Calculations on an isolated neutral Ne–Pb atom pair (pair potential normalized to the Coulomb repulsion of the bare nuclei, lowest electronic state obtained) with scalar-relativistic r2SCAN (remark: not checked against measurements; lacks spin-orbit coupling, which matters here) yield a screening function (0.9 Å apart) of 0.0128, a screening function (1 Å apart) of 0.00924, a screening function (1.1 Å apart) of 0.00650, a screening function (1.2 Å apart) of 0.00453, a screening function (1.3 Å apart) of 0.00315 and a screening function (1.4 Å apart) of 0.00219. Calculations on a vacuum-separated HfO2 (100) slab containing 6 cation layers and constructed from the monoclinic structure (space group P21/c) (after adsorption of 4 H2O per 27 Å² on each of the two surfaces) with r2SCAN+rVV10 (remark: not checked against measurements) yield a mean cation Bader charge in cation layer 1 (counted from the surface, mean of both faces) of 2.66 e, a mean cation Bader charge in cation layer 2 (counted from the surface, mean of both faces) of 2.66 e and a mean cation Bader charge in cation layer 3 (counted from the surface, mean of both faces) of 2.65 e. With r2SCAN, we obtain for an O atom (bonded to 1 In, 1 Ga and 2 Zn; 3.22 Å from the defect) at interstitial H (charge +1; as a hydroxyl; nearest metals Ga at 2.3 Å, In at 2.8 Å, In at 2.9 Å, In at 3.2 Å and In at 3.3 Å) in low-density amorphous InGaZnO4 (5.53 g/cm³) (remark: such values missed their lab check; a learned potential made the glass) a quadrupole coupling C_Q of ¹⁷O of 1.71 MHz and a field-gradient asymmetry η of 0.61. With PBE0-D3(BJ)//ωB97X-D3(BJ), we obtain for the gas-phase dissociative ionization e⁻ + MoI2 → MoI + I⁺ + 2 e⁻ (remark: not checked against measurements; includes a large, rough spin-orbit shift) a thermochemical threshold energy at 0 K of 12.94 eV. Calculations on the etch step *MoCl4 + *Cl → MoCl5(g) (the Mo is an adatom, and takes Cl from the terrace) on Mo(110) with 3.6×10¹⁴ Cl/cm² on its terrace (1.12 nm² surface cell) with r2SCAN+rVV10 (remark: not checked against measurements; a structure isn't fully relaxed; its electronic state is in doubt) yield a reaction energy (to the adsorbed product in its lowest form found) of 1.14 eV. Calculations on interstitial Br in Ir (Fm-3m) (most stable site, Br next to 4 Ir, Br taken from Br2 gas) with RPBE on rescaled r2SCAN geometries (remark: not checked against measurements; the small cell strains the interstitial, raising its energy) yield a solution energy (without zero-point energy) of 10.74 eV and a solution energy (with zero-point energy from r2SCAN) of 10.80 eV. With ωB97M-V//ωB97X-D3(BJ), we obtain for gaseous GeCl2(OCH2CF3) (name: dichloro(2,2,2-trifluoroethoxo)germanium) (remark: not checked against measurements) an adiabatic ionization energy (the cation is rearranged) of 7.94 eV. With r2SCAN, we obtain for In on the Zr site in monoclinic zirconia (P2_1/c) a distance from the In atom to its nearest neighbour, O (charge -1) of 2.10 Å and a displacement of the In atom from the lattice site (charge -1) of 0.05 Å. Calculations on gaseous Ga(OEt) (name: ethoxogallium) with ωB97M-V without VV10//ωB97X-D3(BJ) (remark: not checked against measurements) yield a mean static electronic polarizability of 9.50 Å³. With HSE06 on r2SCAN geometries, we obtain for an O atom (bonded to 2 In, 1 Ga and 1 Zn at 1.87 to 2.24 Å) in amorphous In-Ga-Zn oxide (In:Ga:Zn = 2:1:2) (defect-free, quenched sample 4) (remark: such values missed their lab check; a learned potential made the glass) a quadrupole coupling C_Q of ¹⁷O of 2.80 MHz. With HSE06-D3(BJ)//r2SCAN+rVV10, we obtain for tetrakis(tert-butoxo)hafnium adsorbed on amorphous TiO2 with 4.1×10¹⁴ OH/cm² (1.46 nm² supercell) (remark: not checked against measurements; crowded by its periodic images; one patch of a glass that a learned potential made) a molecular adsorption energy (negative if bound) of -2.66 eV. Calculations on La-substituted polar orthorhombic Hf0.5Zr0.5O2 with La on 6.25% of cation sites and 1.56% of the O sites vacant to compensate it ((001) film, +1% biaxial strain, Hf15Zr15La2O63 SQS cell, single domain, axis 1 = long axis, axis 3 ∥ P (fluorite reference)) with LDA (remark: not checked against measurements) yield an elastic constant C44 of 84 GPa, an elastic constant C55 of 79 GPa and an elastic constant C66 of 109 GPa. Calculations on calcium-doped wurtzite ZnO (50% of cation sites) (0 GPa, Zn24Ca24O48 quasirandom supercell, single configuration) with LDA (remark: not checked against measurements) yield a lattice constant a of 3.557 Å and a lattice constant c of 4.880 Å. With HSE06 ΔSCF on r2SCAN geometries, we obtain for As on Si's site next to C on Si's site in diamond cubic Si (Fd-3m) (charge -1, atom: As with 3 Si at 2.38 to 2.39 Å and 1 C at 3.02 Å, part of the defect) (remark: such values missed their lab check; one k-point can split like atoms by about 0.3 eV) a core-level As 3d binding-energy shift (relative to As on Si's site at charge +1) of -1.64 eV. With HSE06 on r2SCAN geometries, we obtain for an O atom (bonded to 3 Ga; 3.09 Å from the defect) at an O vacancy (charge 0; the missing O was bonded to 2 In and 1 Ga; nearest metals Ga at 1.7 Å, In at 1.9 Å, In at 2.0 Å, Ga at 3.7 Å and In at 3.7 Å) in indium gallium oxide (amorphous, 1 In per 1 Ga) (remark: such values missed their lab check; a learned potential made the glass; the structure isn't a minimum in HSE06) a quadrupole coupling C_Q of ¹⁷O of 6.56 MHz. With transition-state theory on HSE06-D3(BJ)//r2SCAN+rVV10, we obtain for (cyclopentadienyl)tris(dimethylamido)hafnium adsorbed on a full inhibitor layer of butyl(dimethylamino)dimethylsilane (bound by SiMe2(nBu)(NMe2) + H* → SiC6H15* + C2H7N; 2.1 per nm²) on amorphous SiO2 with 4.1×10¹⁴ OH/cm² (1.45 nm² supercell) (remark: not checked against measurements; one patch of a glass that a learned potential made; the slab has a lower form; with estimated vibrations) a Arrhenius activation energy of molecular desorption (250 °C) of 0.72 eV, a log10 of the rate constant of molecular desorption in s⁻¹ (150 °C) of 10.5 and a log10 of the rate constant of molecular desorption in s⁻¹ (250 °C) of 12.2.